Simulation summary

## Y2Ni2In (Cmmm), (001) surface, ending in Ni2In over 2 Y
DFT-r2SCAN results
WF: 4.37 eV

## Mn$_{3}$Sn$_{2}$Ge (10$\bar{1}$0) surface (P6/mmm, hexagonal), Sn termination above 2 Mn
DFT-r2SCAN results
WF: 4.39 eV

## Ba$_{7}$SrPd$_{3}$ (20$\bar{1}$) surface (Cm, monoclinic), 3 Ba termination above Sr
r2SCAN+rVV10 results
WF: 2.52 eV

## Y$_{5}$Al$_{2}$Sb (110) surface (I4/mcm, tetragonal), 2 Y termination above Al
DFT-r2SCAN results
WF: 2.89 eV

## BaPtGe (P213), (100) surface, ending in Pt over Ba
DFT-r2SCAN results
WF: 2.90 eV

## BaGdO$_{2}$ (10$\bar{1}$1) surface (R$\bar{3}$m, rhombohedral), half a layer of Gd termination above O
DFT-r2SCAN results
WF: 2.63 eV

## UPt4Au (F-43m), (110) surface, ending in 2 Pt over UPt2Au
DFT-r2SCAN results
WF: 5.04 eV

## L12 ZrRh$_{3}$ (100) surface, ZrRh termination above 2 Rh
DFT-r2SCAN results
WF: 4.50 eV

## MoAl$_{5}$ (10$\bar{1}$1) surface (R$\bar{3}$c, rhombohedral), Al termination above Al and Mo
DFT-r2SCAN results
WF: 4.34 eV

## CaNi$_{2}$Si$_{2}$ (103) surface (I4/mmm, tetragonal), Ni termination above Si
DFT-r2SCAN results
WF: 3.83 eV

## DySb (Fm-3m), (111) surface, ending in half a plane of Dy over Sb
r2SCAN+rVV10 results
WF: 2.36 eV

## MnRhGe (011) surface (Ima2, orthorhombic), half a layer of Mn termination above Mn and Mn
DFT-r2SCAN results
WF: 3.78 eV

## Hf$_{2}$Ta$_{2}$C$_{3}$ (100) surface (C2/m, monoclinic), C termination above Hf
DFT-r2SCAN results
WF: 5.82 eV

## YPt$_{2}$Si (010) surface (Pnma, orthorhombic), half a layer of Pt termination above YSi
DFT-r2SCAN results
WF: 3.88 eV

## Y$_{9}$In$_{3}$N$_{2}$ (0001) surface (P$\bar{3}$m1, trigonal), Y$_{3}$In termination above N, Y$_{3}$In and N
DFT-r2SCAN results
WF: 3.57 eV

## BiInO$_{2}$ (10$\bar{1}$0) surface (P6$_{3}$/mmc, hexagonal), BiO$_{2}$ termination above 2 In
DFT-r2SCAN results
WF: 3.82 eV

## MnFe$_{5}$ (001) surface (Amm2, orthorhombic), Fe termination above Fe and Mn
DFT-r2SCAN results
WF: 4.06 eV

## C14 TaCo$_{2}$ (0001) surface, Ta termination above Co
DFT-r2SCAN results
WF: 4.39 eV

## hollandite-type KCr$_{4}$O$_{8}$ (001) surface, KCr$_{4}$O$_{8}$ termination above KCr$_{4}$O$_{8}$
DFT-r2SCAN results
WF: 5.27 eV

## skutterudite rhodium triarsenide (110) surface, half a layer of As termination above 2 As
DFT-r2SCAN results
WF: 4.82 eV

## HfTiAs2 (P63mc), (0001) surface, ending in As over Hf
DFT-r2SCAN results
WF: 5.65 eV

## Ba2TmCu3O7 (Pmmm), (011) surface, ending in half a plane of Ba over Cu
DFT-r2SCAN results
WF: 3.91 eV

## Ba$_{5}$InGa$_{2}$ (101) surface (I4/mcm, tetragonal), Ga termination above Ba
DFT-r2SCAN results
WF: 2.46 eV

## MgPdO$_{3}$ (10$\bar{1}$4) surface (R3c, rhombohedral), O termination above Mg
DFT-r2SCAN results
WF: 5.28 eV